Computed values

Formula; Symmetry; Case; Method; Remark; Result
IGZO; P2/m; Ga vacancy (VGa), with its cations ordered, net spin 1 μB at charge 0 and 0 μB at charge -1; HISS; "one charge is never the lowest (negative U); the same atoms are lower as another defect; such values missed their lab check"; "lattice relaxation energy in charge state 0, starting from the relaxed structure of charge state -1 1.58 eV; Huang–Rhys factor S for relaxation in charge state 0 from the geometry of charge state -1 45; effective phonon energy at charge 0, 0/-1 configuration coordinate 32 meV; lattice relaxation energy in charge state -1, starting from the relaxed structure of charge state 0 1.68 eV; Huang–Rhys factor S for relaxation in charge state -1 from the geometry of charge state 0 47; effective phonon energy at charge -1, 0/-1 configuration coordinate 33 meV"
monoclinic hafnium dioxide; -; H in an interstitial position complexed with O-site C (Hᵢ–C_O), on the O site with 3 Hf neighbours at a mean 2.08 Å, net spin 0 μB at charge +3 and 1 μB at charge +2, in a metastable form at charge +2; r2SCAN; "it has rearranged away from the named sites; one charge is never the lowest (negative U); such values missed their lab check"; "lattice relaxation energy in charge state +3, starting from the relaxed structure of charge state +2 1.13 eV; Huang–Rhys factor S for relaxation in charge state +3 from the geometry of charge state +2 37; effective phonon energy at charge +3, +3/+2 configuration coordinate 25 meV; effective phonon energy at charge +2, +3/+2 configuration coordinate 25 meV"
4H-silicon carbide; -; C-site Be (BeC), on the quasi-cubic site of C, net spin 3 μB at charge +1 and 2 μB at charge 0; HSE06; "one charge is never the lowest (negative U); the same atoms are lower as another defect; the spin is unsure; such values missed their lab check"; "lattice relaxation energy in charge state +1, starting from the relaxed structure of charge state 0 0.45 eV; Huang–Rhys factor S for relaxation in charge state +1 from the geometry of charge state 0 8.0; effective phonon energy at charge +1, +1/0 configuration coordinate 50 meV; lattice relaxation energy in charge state 0, starting from the relaxed structure of charge state +1 0.46 eV; Huang–Rhys factor S for relaxation in charge state 0 from the geometry of charge state +1 8.0; effective phonon energy at charge 0, +1/0 configuration coordinate 52 meV"
silicon; -; O in an interstitial position complexed with a vacancy (Oᵢ–V_Si), net spin 0 μB at charge 0 and 1 μB at charge -1; HSE06; such values missed their lab check; "lattice relaxation energy in charge state 0, starting from the relaxed structure of charge state -1 0.15 eV; Huang–Rhys factor S for relaxation in charge state 0 from the geometry of charge state -1 10; effective phonon energy at charge 0, 0/-1 configuration coordinate 14 meV; lattice relaxation energy in charge state -1, starting from the relaxed structure of charge state 0 0.18 eV; Huang–Rhys factor S for relaxation in charge state -1 from the geometry of charge state 0 11; effective phonon energy at charge -1, 0/-1 configuration coordinate 16 meV"
beta-Si3N4; P63/m; interstitial H, net spin 0 μB at charge +1 and 1 μB at charge 0, in a metastable form at charge +1; DD-r²SCAN; "a lower electronic state was found; one charge is never the lowest (negative U); from an extrapolated curve; such values missed their lab check"; lattice relaxation energy in charge state 0, starting from the relaxed structure of charge state +1 2.78 eV
alpha-quartz silicon dioxide; -; Si-site Re (ReSi), net spin 4 μB at charge -1 and 3 μB at charge -2, in a metastable form at charge -1; HISS; such values missed their lab check; "lattice relaxation energy in charge state -1, starting from the relaxed structure of charge state -2 3.46 eV; lattice relaxation energy in charge state -2, starting from the relaxed structure of charge state -1 2.61 eV"
alpha-aluminium oxide; R3̄c; O-site P (PO), net spin 0 μB at charge +3 and 1 μB at charge +2, in a metastable form at charge +2; HISS; "it has rearranged away from the named sites; one charge is never the lowest (negative U); such values missed their lab check"; "lattice relaxation energy in charge state +3, starting from the relaxed structure of charge state +2 1.58 eV; lattice relaxation energy in charge state +2, starting from the relaxed structure of charge state +3 2.06 eV"
baddeleyite (zirconium oxide); -; Zr-site W (WZr), net spin 0 μB at charge +2 and 1 μB at charge +1; HISS; such values missed their lab check; "lattice relaxation energy in charge state +2, starting from the relaxed structure of charge state +1 0.98 eV; Huang–Rhys factor S for relaxation in charge state +2 from the geometry of charge state +1 16; effective phonon energy at charge +2, +2/+1 configuration coordinate 56 meV; lattice relaxation energy in charge state +1, starting from the relaxed structure of charge state +2 1.02 eV; Huang–Rhys factor S for relaxation in charge state +1 from the geometry of charge state +2 17; effective phonon energy at charge +1, +2/+1 configuration coordinate 55 meV"
zinc-blende Si₀.₅Ge₀.₅; -; Zn in an interstitial position (Znᵢ), an ordered alloy, net spin 0 μB at charge +2 and 1 μB at charge +1; r2SCAN; "one charge would lose its carrier to a band; such values missed their lab check"; "lattice relaxation energy in charge state +2, starting from the relaxed structure of charge state +1 0.01 eV; Huang–Rhys factor S for relaxation in charge state +2 from the geometry of charge state +1 0.59; effective phonon energy at charge +2, +2/+1 configuration coordinate 25 meV; lattice relaxation energy in charge state +1, starting from the relaxed structure of charge state +2 0.01 eV; Huang–Rhys factor S for relaxation in charge state +1 from the geometry of charge state +2 0.59; effective phonon energy at charge +1, +2/+1 configuration coordinate 25 meV"
gallium(III) nitride; -; N vacancy complexed with a Ga vacancy (VN–VGa), net spin 2 μB at charge +2 and 1 μB at charge +1; HSE06; such values missed their lab check; "lattice relaxation energy in charge state +2, starting from the relaxed structure of charge state +1 0.50 eV; Huang–Rhys factor S for relaxation in charge state +2 from the geometry of charge state +1 12; effective phonon energy at charge +2, +2/+1 configuration coordinate 33 meV; lattice relaxation energy in charge state +1, starting from the relaxed structure of charge state +2 0.56 eV; Huang–Rhys factor S for relaxation in charge state +1 from the geometry of charge state +2 13; effective phonon energy at charge +1, +2/+1 configuration coordinate 36 meV"
β-Ga2O3; C2/m; As on O's site, on the O site with 4 Ga neighbours at a mean 2.01 Å, net spin 1 μB at charge +4 and 0 μB at charge +3; HISS; "it has rearranged away from the named sites; one charge is never the lowest (negative U); an unsure charge correction; such values missed their lab check"; "lattice relaxation energy in charge state +4, starting from the relaxed structure of charge state +3 1.71 eV; lattice relaxation energy in charge state +3, starting from the relaxed structure of charge state +4 1.66 eV"